Tl3Nd2YTe6 (space group C2/m, #12); hybrid DFT (HSE06) (remark: 4f levels left out); calculated band gap: 0.9 eV
Mg4PdPt15 (space group P4/mmm, #123); DFT (r2SCAN); calculated band gap: 0.0 eV
Ir2TaGa (space group I4/mmm, #139); DFT (r2SCAN); calculated band gap: 0.0 eV
Hf2Cu7 (space group C2/m, #12); DFT (r2SCAN); calculated band gap: 0.0 eV
USbS (space group P4/nmm, #129); hybrid DFT (HSE06); calculated band gap: 0.0 eV
PtBi2Te (space group R-3m); hybrid DFT (HSE06); calculated band gap: 0.0 eV
NaZr2TiF11 (space group C2/m, #12); hybrid DFT (HSE06); calculated band gap: 1.8 eV
C16H8F6O2 (space group P21/c, #14); hybrid DFT (HSE06); calculated band gap: 3.1 eV
ZnPd3O6 (space group Cmmm, #65); hybrid DFT (HSE06); calculated band gap: 1.1 eV
BaLaCuS3 (space group Pnma, #62); hybrid DFT (HSE06); calculated band gap: 2.1 eV
Rb3LaCe2S6 (space group C2/m); hybrid DFT (HSE06); calculated band gap: 3.0 eV
MnScInTe3 (space group Pnma, #62); r2SCAN+rVV10; calculated band gap: 0.8 eV
TlIn2PaCl8 (space group P2/m, #10); hybrid DFT (HSE06); calculated band gap: 1.8 eV
TiVF6 (space group Fm-3m, #225); hybrid DFT (HSE06); calculated band gap: 1.4 eV
Cs4AcPa3O12 (space group Im-3m, #229); DFT (r2SCAN); calculated band gap: 0.0 eV
AuScSnTe3 (space group P21/m, #11); hybrid DFT (HSE06); calculated band gap: 0.7 eV
InAlSb2 (space group R3m, #160); hybrid DFT (HSE06); calculated band gap: 1.2 eV
VCu2Au8 (space group C2/m, #12); DFT (r2SCAN); calculated band gap: 0.0 eV
C12H17BrO2 (space group P-1, #2); hybrid DFT (HSE06); calculated band gap: 4.4 eV
Rb2RhNp3O12 (space group P-1, #2); hybrid DFT (HSE06); calculated band gap: 1.4 eV
Cs2ZnVS4 (space group Fddd); r2SCAN+rVV10; calculated band gap: 0.5 eV
CeSmHo2N4 (space group P2/m, #10); hybrid DFT (HSE06) (remark: 4f levels left out); calculated band gap: 0.0 eV
Ba3Ga2Sb4 (space group C2/m); hybrid DFT (HSE06); calculated band gap: 0.0 eV
SrCa4Co2N4 (space group P4/ncc, #130); hybrid DFT (HSE06); calculated band gap: 1.7 eV